First-principles data

AuBa₄Ir [#140] was studied in r2SCAN, where its permittivity at 633 nm (ε1) equals -0.21 and its permittivity at 633 nm (ε2) equals 6.6.
Within r2SCAN+rVV10, CaSn₄Te₅ [#71] is found to have a distance to the next valence band of 0.75 eV.
Within r2SCAN, IrLi₄O₆Pt [#5] is found to have an electrons per atom (filled shells, Pt 5d) of 7.7, a band centre from the valence band top (filled shells, Pt 5d) of -4.31 eV, an electrons per atom (filled shells, Ir 5d) of 6.7, a band centre from the valence band top (filled shells, Ir 5d) of -3.33 eV, an electrons per atom (filled shells, O 2p) of 5.0 and a band centre from the valence band top (filled shells, O 2p) of -4.16 eV.
Within r2SCAN, NbW [#129] is found to have an interband ε2 (3 eV) of 21 and an interband ε2 (5 eV) of 24.
CScSnTi [#164] was studied in r2SCAN, where its interband ε2 (0.5 eV) equals 35, its interband ε2 (0.75 eV) equals 29, its interband ε2 (1 eV) equals 21, its interband ε2 (1.25 eV) equals 21, its interband ε2 (1.5 eV) equals 23 and its interband ε2 (2 eV) equals 18.
Ga₄Pt₃SnSr₂ [#115] was studied in r2SCAN, where its nearest neighbours (Pt–Ga) equals 2.50 Å, its nearest neighbours (Ga–Sn) equals 2.71 Å and its nearest neighbours (Sr–Ga) equals 3.31 Å.
Within r2SCAN, Au₂GaMgSr [#119] is found to have an electrons per atom (filled shells, Au 5d) of 9.7, a band centre from the Fermi level (filled shells, Au 5d) of -5.04 eV, an electrons per atom (filled shells, Ga 4s) of 1.6, a band centre from the Fermi level (filled shells, Ga 4s) of -6.20 eV, an electrons per atom (filled shells, Ga 4p) of 2.8 and a band centre from the Fermi level (filled shells, Ga 4p) of -2.94 eV.
Cl₂Eu₂O₃Si [#87] was studied in r2SCAN, where its electrons per atom (filled shells, Eu 5d) equals 0.8, its band centre from the valence band top (filled shells, Eu 5d) equals -6.28 eV, its electrons per atom (filled shells, Eu 4f) equals 7.0, its band centre from the valence band top (filled shells, Eu 4f) equals -0.15 eV, its electrons per atom (filled shells, Si 3p) equals 0.8 and its band centre from the valence band top (filled shells, Si 3p) equals -8.20 eV.
Ga₄Ir₃La₂Pt [#115] was studied in r2SCAN, where its volume equals 19.0 Å³/atom.
Pd₂Rh₃V₃ [#47] was studied in r2SCAN, where its largest spin moment within a sphere equals 1.59 μB.
FeY [#63] was studied in r2SCAN, where its electrons per atom (filled shells, Y 4d) equals 2.2, its band centre from the Fermi level (filled shells, Y 4d) equals -1.66 eV, its electrons per atom (filled shells, Fe 3d) equals 6.7 and its band centre from the Fermi level (filled shells, Fe 3d) equals -2.53 eV.
C₁₂H₁₈Cu₄I₄N₄ [#2] was studied in r2SCAN+rVV10 shifted to the HSE06 gap, where its onset of direct absorption at 1 per μm equals 3.82 eV, its calculated onset above band gap equals 0.01 eV, its onset of direct absorption at 10 per μm equals 4.67 eV, its direct absorption at 589 nm equals 0.00 per μm and its efficiency of an ideal solar cell 0.5 μm thick by direct absorption equals 0.2 %.
HgMnO₃ [#2] was studied in HSE06, where its calculated band gap equals 2.53 eV.
ordered Ba₀.₂₅Sr₀.₇₅Te [#221] was studied in r2SCAN, where its r2SCAN gap without the coupling equals 2.07 eV.
Within r2SCAN, Ir₉PtRh₂ [#123] is found to have an energy of formation of 0.02 eV/atom.
Within r2SCAN+rVV10, IRb₃S [#62] is found to have a mean Bader charge (Rb) of 0.78 e, a mean Bader charge (S) of -1.52 e and a mean Bader charge (I) of -0.83 e.
C₃Mo₄Ni₃Sc₂ [#15] was studied in r2SCAN, where its mean Bader charge (Sc) equals 1.64 e, its mean Bader charge (Mo) equals 0.89 e, its mean Bader charge (Ni) equals -0.71 e and its mean Bader charge (C) equals -1.56 e.
Within r2SCAN+rVV10, C₁₂H₁₀N₂S₂Sn [#2] is found to have a mean Bader basin volume (N) of 16.4 Å³, a mean Bader basin volume (H) of 6.6 Å³, a mean Bader basin volume (Sn) of 16.7 Å³, a mean Bader basin volume (C) of 12.0 Å³ and a mean Bader basin volume (S) of 22.5 Å³.
ordered AlSb₀.₅As₀.₅ [#115] was studied in r2SCAN+rVV10, where its mean Bader charge (Al) equals 1.95 e, its mean Bader charge (Sb) equals -1.88 e and its mean Bader charge (As) equals -2.03 e.
Within r2SCAN, B₂CrTa [#38] is found to have a states at Fermi level with spin-orbit coupling of 0.51 per eV per atom and a cohesive energy with spin-orbit coupling of 6.42 eV/atom.
Li₂Mg₂PdRhZn₂ [#115] was studied in r2SCAN, where its volume equals 14.7 Å³/atom.
RuAl4 [Cm] was studied in r2SCAN, where its states at the Fermi level equals 0.33 per eV per atom.
Within r2SCAN, La₄CmN₅ [#79] is found to have a hole mass (in the ab plane) of 0.51 m_e and a hole mass (along c) of 2.2 m_e.
Within r2SCAN, Cu₃La₄Si [#25] is found to have a density of 6.31 g/cm³.
Within r2SCAN, InNi₂Y₆ [#71] is found to have an elastic constant (C11) of 93.1 GPa, an elastic constant (C12) of 39.0 GPa, an elastic constant (C13) of 48.0 GPa, an elastic constant (C22) of 95.7 GPa, an elastic constant (C23) of 36.8 GPa and an elastic constant (C33) of 98.4 GPa.
InSnY₂ [#123] was studied in r2SCAN, where its colour CIELAB (L*) equals 76, its colour CIELAB (a*) equals 0.00, its colour CIELAB (b*) equals -3 and its colour CIELAB (C*) equals 3.
Within r2SCAN, CuMg₃Rh₂Y₃ [#189] is found to have an elastic constant (C11) of 109 GPa, an elastic constant (C12) of 57.5 GPa, an elastic constant (C13) of 65.8 GPa, an elastic constant (C33) of 106 GPa and an elastic constant (C44) of 39.3 GPa.
The 193Ir Mössbauer spectrum of Cl₆HIr [#12] was studied in r2SCAN+rVV10, where its isomer shift against Ir metal (Ir) equals -0.46 mm/s.
P₂Se₄Zr₅ [#166] was studied in r2SCAN+rVV10, where its colour CIELAB (L*) equals 77, its colour CIELAB (a*) equals -2, its colour CIELAB (b*) equals 13 and its colour CIELAB (C*) equals 13.
Within r2SCAN+rVV10 shifted to the HSE06 gap, CeNd₂Rb₂Se₆ [#12] is found to have a refractive index at long wavelengths of 2.29, an electronic permittivity of 5.26, a refractive index at 589 nm of 2.60, a birefringence at long wavelengths of 0.242, a birefringence at 589 nm of 0.474 and an onset of direct absorption at 1 per μm of 2.29 eV.
Within r2SCAN, GePt₈ [#139] is found to have a unscreened plasma energy of free electrons of 5.71 eV, a least unscreened plasma energy over polarisations of 5.56 eV, a plasmonic quality −ε1/ε2 at 633 nm of 0.41, a sunlight absorbed by an opaque piece of 29 %, a daylight through a 10 nm film of 17 % and a width of hyperbolic range of 0.00 eV.
Within r2SCAN+rVV10, Br₆CsCuZr [#5] is found to have an energy above hull of 71 meV/atom, a cohesive energy of 3.61 eV/atom and a density of 3.98 g/cm³.